Simulation summary

Within r2SCAN, rock-salt InN (space group Fm-3m) (+4.5% shear strain between [110] and [001]) is found to have an energy relative to the unstrained structure of 10.76 meV per atom and a shear stress τ of 6.074 GPa.